First-principles data

DFT-HSE06 gives N substituting for O near the a-Al2O3/a-In3GaZn2O8 interface (interface 1, depth 6.9 Å into a-In3GaZn2O8, CN(Ga) = 1, CN(In) = 1, CN(Zn) = 2) (remark: one site in one model; a metastable level; the glass itself may hold the carrier; includes a wider rearrangement of the stack; not converged with the cell's size; its depth differs with its charge; this method missed its lab check) a transition level above valence band of amorphous Al2O3 (+4/+3) of 1.47 eV and a transition level below conduction band of amorphous Al2O3 (+4/+3) of 3.97 eV.
RPBE//rev-vdW-DF2 predicts that the reaction Al(CH3CH(CH2)CH3)2(acac)* → Al(CH3CH(CH2)CH3)2* + acac* on Al/Cu-terminated θ-CuAl2(101) (acac: acetylacetonate) (remark: the top lies below the separated reactants or products) has an energy of the transition state relative to the gas-phase reactant of 0.83 eV.